DFT results

## LuNaPo$_2$ (#166)
PET-MAD-S 1.6 (machine-learned potential) results
lowest optical phonon frequency at Γ (imaginary shown as negative): 69.36 1/cm

## BeSTe$_3$Zn$_3$ (#160)
r2SCAN+D3(BJ)-ATM results
lowest optical phonon frequency at Γ (imaginary shown as negative): 64.40 1/cm
mean high-frequency relative permittivity: 7.119
direction-averaged n(0): 2.668